Computed values

Calculations on a thin film exposing the (0001) face of LiNbO3 (~9 Å thick, outermost Li replaced by H) with r2SCAN+rVV10 yield an electron affinity χ of 4.4 eV.

Calculations on an isolated sheet of GeSSe (space group No. 10) (2-layer) with r2SCAN yield an electron affinity χ of 5.9 eV.

With PBEsol, we obtain for a (010) slab of Al3NPSb (space group No. 8) (slab thickness = 7.3 Å) an electron affinity χ of 4.0 eV.

With vdW-DF2, we obtain for a (110) slab of Cs2SiF6 (space group No. 225) (slab thickness = 6.3 Å) an electron affinity χ of 1.3 eV.

With PBEsol, we obtain for a (11-20) slab of MgZn3O4 (space group No. 156) (slab thickness = 4.9 Å) an electron affinity χ of 3.9 eV.

Calculations on an isolated sheet of As4SeS5 with r2SCAN yield an electron affinity χ of 3.7 eV.

Calculations on the (11-20) surface of Rb6PAs (space group P-6m2) (12.2 Å film) with PBE yield an electron affinity χ of 1.1 eV.

With HSE03, we obtain for a (11-20) slab of InBNP (space group No. 156) (slab thickness = 6.8 Å) an electron affinity χ of 4.1 eV.

Calculations on the (111) surface of antifluorite Li2S (space group Fm-3m) (9.9 Å film) with HSE06@PBE yield an electron affinity χ of 0.9 eV.

With HSE06, we obtain for a (11-20) slab of SnSi3 (space group No. 156) (H-terminated 6.0 Å slab) an electron affinity χ of 2.8 eV.

With rev-vdW-DF2, we obtain for an isolated sheet of SnPt2S6 (space group No. 12) (2-layer) an electron affinity χ of 5.0 eV.

Calculations on the (001) surface of SnGe2O6 (space group C2/c) (8.0 Å film) with PBEsol yield an electron affinity χ of 6.0 eV.

Calculations on a (11-20) slab of Ga2AlP3 (space group No. 156) (slab thickness = 3.9 Å) with PBE+D3 yield an electron affinity χ of 3.6 eV.

Calculations on a thin film exposing the (11-20) face of MgTe (~9 Å thick, outermost Te replaced by S) with PBEsol yield an electron affinity χ of 3.4 eV.

With rev-vdW-DF2, we obtain for an isolated sheet of Bi3SbS2TeSe3 (space group No. 8) (2-layer) (remark: doubtful) an electron affinity χ of 5.7 eV.

Calculations on a sheet of BiSbSe2Te (space group P2/m) (2 layers) with HSE06@PBE yield an electron affinity χ of 4.5 eV.